Calculated properties

When Se_{Hg} in hexagonal mercuric oxide (sublattice concentration 1/12) is calculated with LDA (remark: doubtful: it includes the strain energy of another functional's geometry), the substitutional energy is 0.88 eV.